Calculated properties

Mn4PtPd2Ni3 [P4mm]
functional: r2SCAN meta-GGA
bulk modulus: 161 GPa

CuMoO4 [Cmcm]
functional: HSE06 hybrid DFT
calculated band gap: 3.5 eV